First-principles data

DFT (r2SCAN) run on HfTiGe2Si2 (space group C2) finished: calculated energy band gap = 0.0 eV
PET-OMat-S+D3(BJ) (machine-learned potential) run on PbCdTe2 (space group R3m) finished: C44 = 5.09 GPa
DFT-PBE run on Cs2Au2I5Cl (space group I4mm) finished: volume = 43 Å³/atom
DFT (r2SCAN) run on In2GaAl3SbAs5 (space group Cm) finished: m_h* (harmonic average over directions) = 0.164 m_0, mixing enthalpy with respect to Cm In2GaAl3Sb6 and Cm In2GaAl3As6 = 13.72 meV per atom
DFT-PBE run on Sr3HfTi2O9 (space group Cmmm), Bi substitutional on Ti, 1 of 4 replaced (remark: doubtful: it includes the strain energy of another functional's geometry) finished: ΔE_sub = 8.4 eV
DFT-PBEsol run on ordered Sn0.5Ge2.5N4 (space group Pm), neutral interstitial Cu atom, 28 atoms/cell finished: calculated largest energy gap near the Fermi level = 0.746 eV, calculated HOMO-LUMO gap = 0.000 eV
PET-OMat-S (machine-learned potential) run on MgZnSiGeO6 (space group R3), neutral vacant Ge site, 40-atom host supercell, chemical potentials taken from the elemental phases finished: energy of formation = 9.5 eV
DFT-PBE run on HgCdSe2, (11-20) film, about 9 Å thick finished: lattice parameter along the a axis = 7.202 Å, unit-cell parameter b = 7.643 Å, mean distance to the closest neighbouring atom = 2.632 Å, vertical height h between the lowest and highest atoms = 7.012 Å
DFT (LDA) run on (100) GaAl6 surface (space group C2/m), 9.4 Å thick finished: specific surface energy = 1.0 J m⁻²
DFT (r2SCAN) run on CuAu-ordered GaAs0.5Sb0.5 (space group P-4m2), Se substitutional on Sb, 1 of 8 replaced (remark: doubtful) finished: ΔE_sub = -0.1 eV
DFT-PBEsol run on Heusler Ni2ZnGe, neutral vacant Zn site, 32 atoms/cell finished: mean outward NN displacement Δr around the defect = -0.026 Å, displacement d_max of the most displaced host atom = 0.046 Å
WC run on (110) tetragonal SnP surface, 13.5 Å thick (remark: doubtful: it includes the strain energy of another functional's geometry) finished: specific surface energy = 0.6 J m⁻²